## slab model of the orthorhombic Pca21 ZrO2 (011) surface (free-standing, 12 cation layers), polar axis [001], no adsorbates
r²SCAN+rVV10 results
remark: not checked against measurements; it may have no barrier to the lower form; only metastable
mean cation q_Bader (cation layer 7 from the +P face): 2.68 e
mean cation q_Bader (cation layer 8 from the +P face): 2.68 e
mean cation q_Bader (cation layer 9 from the +P face): 2.68 e
mean cation q_Bader (cation layer 10 from the +P face): 2.68 e
mean cation q_Bader (cation layer 11 from the +P face): 2.66 e
mean cation q_Bader (cation layer 12 from the +P face): 2.62 e

## freestanding Hf0.5Zr0.5O2 membrane with (112) faces and 8 cation layers, derived from the tetragonal P42/nmc polymorph, indices in the a, b, c = 3.6, 3.6, 5.2 Å setting, Hf/Zr alternating plane by plane, after adsorption of 2 H2O per side per 37 Å² cell
r²SCAN+rVV10 results
remark: not checked against measurements; it may have no barrier to the lower form; sensitive to the arrangement of H; only metastable
average cation Bader charge in cation layer 7 (counted from the surface with the higher vacuum level): 2.66 e
average cation Bader charge in cation layer 8 (counted from the surface with the higher vacuum level): 2.68 e